Relaxed structures from a DFT study of Ta at the coincidence interface of Rh(111) with bcc Ta(110)

They can include metastable forms and reference structures, such as a clean host or a free molecule. Learned potentials proposed many of the starting structures, and made any amorphous part.

A periodic cell (Rh83Ta41), relaxed in r2SCAN with the first 22 atoms held:
124
Lattice="-4.0309 6.9817 0 -6.7181 -6.9817 0 -1.6862 0.5122 24.852" pbc="T T T"
Ta -6.962 -2.056 20.617
Ta -7.423 0.761 20.642
Ta -2.049 0.761 20.642
Ta -5.618 4.926 20.617
Ta -9.33 -3.496 20.652
Ta -9.821 -0.754 20.651
Ta -4.446 -0.754 20.651
Ta -10.343 2.073 20.652
Ta -4.969 2.073 20.652
Ta -7.986 3.486 20.652
Rh -5.959 -2.443 22.842
Rh -4.616 4.539 22.842
Rh -7.479 -4.71 22.873
Rh -8.701 -2.368 22.888
Rh -7.414 -0.171 22.936
Rh -8.74 2.199 22.877
Rh -3.366 2.199 22.877
Rh -6.136 2.272 22.873
Rh -7.358 4.614 22.888
Rh -6.07 6.811 22.936
Rh -10.134 -0.016 22.974
Rh -4.759 -0.016 22.974
Rh -7.064 -6.047 0.289
Rh -8.378 -3.719 0.29
Rh -5.703 -3.693 0.265
Rh -9.741 -1.39 0.294
Rh -7.085 -1.359 0.308
Rh -4.365 -1.39 0.292
Rh -1.71 -1.358 0.307
Rh -5.722 0.933 0.291
Rh -8.423 0.982 0.309
Rh -3.047 0.983 0.312
Rh -7.035 3.261 0.291
Rh -4.358 3.288 0.267
Rh -7.053 -4.476 2.469
Rh -8.404 -2.151 2.478
Rh -5.72 -2.151 2.479
Rh -3.028 -2.152 2.474
Rh -9.751 0.177 2.478
Rh -7.066 0.183 2.478
Rh -4.377 0.177 2.477
Rh -1.69 0.182 2.478
Rh -8.4 2.515 2.475
Rh -5.708 2.506 2.472
Rh -3.025 2.516 2.475
Rh -4.374 4.833 2.478
Rh -5.717 -5.252 4.66
Rh -7.059 -2.924 4.662
Rh -4.374 -2.926 4.652
Rh -8.404 -0.596 4.667
Rh -5.716 -0.593 4.66
Rh -3.024 -0.596 4.663
Rh -7.057 1.73 4.662
Rh -4.37 1.733 4.663
Rh -1.682 1.731 4.662
Rh -5.714 4.056 4.666
Rh -3.028 4.057 4.667
Rh -4.372 6.385 4.668
Rh -8.391 -3.688 6.831
Rh -4.37 -1.392 6.822
Rh -5.715 0.959 6.846
Rh -7.078 3.286 6.833
Rh -7.061 -6.025 6.86
Rh -5.717 -3.713 6.85
Rh -9.74 -1.373 6.863
Rh -7.049 -1.374 6.854
Rh -8.399 0.957 6.86
Rh -3.025 0.954 6.852
Rh -4.369 3.273 6.853
Rh -5.712 5.6 6.862
Rh -7.088 -4.455 9.045
Rh -5.695 -2.182 9.023
Rh -3.03 -2.125 9.045
Rh -7.039 0.163 9.027
Rh -4.383 0.175 9.025
Rh -1.666 0.157 9.044
Rh -5.738 2.523 9.047
Rh -4.355 4.81 9.031
Rh -8.398 -2.126 9.058
Rh -9.754 0.199 9.053
Rh -8.421 2.507 9.073
Rh -3.021 2.502 9.064
Ta -4.478 1.79 11.149
Rh -5.691 -0.659 11.221
Rh -4.338 6.321 11.225
Rh -7.072 -2.898 11.321
Rh -4.291 -2.945 11.321
Rh -8.398 -0.506 11.258
Rh -3.047 -0.474 11.276
Rh -7.097 1.68 11.319
Rh -1.707 1.686 11.317
Rh -5.711 4.093 11.324
Rh -9.839 1.765 11.356
Rh -2.954 4.005 11.364
Ta -5.447 -2.738 13.55
Ta -7.81 -4.153 13.562
Ta -8.356 -1.425 13.562
Ta -2.982 -1.416 13.571
Ta -11.333 0.078 13.552
Ta -5.956 0.099 13.552
Ta -8.839 1.385 13.584
Ta -6.483 2.837 13.565
Ta -4.114 4.231 13.574
Ta -3.445 1.399 13.67
Ta -6.334 -4.869 15.945
Ta -9.317 -3.453 15.947
Ta -6.889 -2.08 15.928
Ta -9.844 -0.676 15.922
Ta -4.48 -0.683 15.927
Ta -7.416 0.721 15.936
Ta -2.047 0.722 15.935
Ta -7.981 3.515 15.933
Ta -5.554 4.9 15.934
Ta -4.995 2.118 15.97
Ta -7.816 -4.183 18.289
Ta -5.428 -2.777 18.262
Ta -8.379 -1.384 18.273
Ta -3.005 -1.382 18.28
Ta -11.32 0.013 18.291
Ta -5.945 0.009 18.293
Ta -8.902 1.415 18.283
Ta -3.528 1.419 18.29
Ta -6.474 2.798 18.285
Ta -4.086 4.209 18.27
